Simulation summary

| Crystal | Space group | Case | Functional | Result |
|---|---|---|---|---|
| V4AlSn | Cmmm | - | r²SCAN | energy above hull 38 meV/atom |
| PdPtSn intermetallic | P63/mmc | - | r²SCAN | field gradient Vzz (Pt) 8.06 ×10²¹ V/m²; field gradient's asymmetry (Pt) 0.00 |
| SrYAuSi3 (strontium yttrium gold silicide) | Fmmm | Au-197 Mossbauer data | r²SCAN | quadrupole splitting (Au) 2.79 mm/s; field gradient Vzz (Au) 26.2 ×10²¹ V/m²; field gradient's asymmetry (Au) 0.14 |
| Li2MgPaS4 (lithium magnesium protactinium sulfide) | I-4m2 | - | r²SCAN | field gradient Vzz (Mg) -0.80 ×10²¹ V/m²; field gradient's asymmetry (Mg) 0.00; quadrupole coupling size (Mg) 3.84 MHz; highest NQR line (Mg) 1.15 MHz |
| Tl2PdF5 (thallium palladium fluoride) | P4/mmm | - | r2SCAN shifted to the HSE06 gap | Abbe number 4.6 |
| CaPdPtAl5 intermetallic | Imm2 | - | r²SCAN | field gradient Vzz (Pt) 5.25 ×10²¹ V/m²; field gradient's asymmetry (Pt) 0.63 |
| HfZrRh intermetallic | I4mm | - | r²SCAN | lowest plasmon 9.51 eV; width of hyperbolic range 0.00 eV |
| SnHgCuAgS4 | I-4 | - | GW (G0W0@HSE06) | theoretical band gap 0.97 eV |